DFT results

We ran GGA-PBEsol on Li2NbO6Ta (space group P4/m) (remark: doubtful) and found that its orientationally averaged effective hole mass (harmonic average) is 1.756 m_e. When SrSc2SnO6 (space group R32) is calculated with GGA-PBEsol (remark: doubtful), the orientationally averaged effective hole mass (harmonic average) is 1.540 m_e. We ran GLLB-SC on ordered Mg0.6Zn0.4O (space group C2/m) (+1.6% biaxial strain parallel to (001)) (remark: doubtful) and found that its orientationally averaged effective hole mass (harmonic average) is 1.102 m_e. We ran GGA-PBE on Cs4I12SnZr (space group R-3m) (+2.25% biaxial strain parallel to (11-20)) (remark: doubtful) and found that its orientationally averaged effective hole mass (harmonic average) is 1.059 m_e.